Computed values

compound, space group, system, functional, surface energy per unit area [J/m^2]
Mn₂Fe₃ (100), "C2/m, monoclinic", 11.5 Å thick, DFT-PBEsol, 3.29